Computed values

Calculations on Sr2Pt7GaP3 (space group I-4m2) with DFT (r2SCAN) yield an interband contribution to ε$_{2}$ at 3 eV of 11 and an interband contribution to ε$_{2}$ at 5 eV of 6.8.